trigonal BiKS2 (10-10) in P-3m1, 14.0 Å film by r²SCAN -> electron affinity (EA) 3.37 eV
tetragonal GaKPo2 in I4/mcm, Pb-for-Ga substitution (Pb_Ga), 1 in 8 by revPBE0 (remark: doubtful) -> total magnetic moment per cell 1 Bohr magnetons
orthorhombic Cu4AgTi3 in Pmm2, Ni-for-Ag substitution (Ni_Ag), 1 in 4 by GGA-PBEsol -> substitutional energy -0.59 eV
ScHf5N5 in P-1, Se substituting for N (site 1 of 3), 1 in 15 by r²SCAN -> density of states within about 0.4 eV of the Fermi energy 0.321 states/eV per atom
triclinic SnGe4Si in P1, neutral antisite Ge on the Si sublattice (Ge_Si) (next to 2 Ge and 2 Sn), 24-atom cell, from the pure elements by SCAN (remark: doubtful: it includes the strain energy of another functional's geometry) -> E_form -0.15 eV
monoclinic HgCd2Mg3Te6 in Cm by SCAN -> calculated width of the largest electronic gap close to E_F 1.145 eV, calculated energy gap between occupied and unoccupied states 1.145 eV
rhombohedral BiSn3LiTe5 (11-20) in R3m, 4.4 Å film by N12 -> electron affinity (EA) 3.34 eV
monoclinic CaLi2Br4 (110) in C2/m, 16.2 Å film by HISS -> VBM depth below vacuum 8.29 eV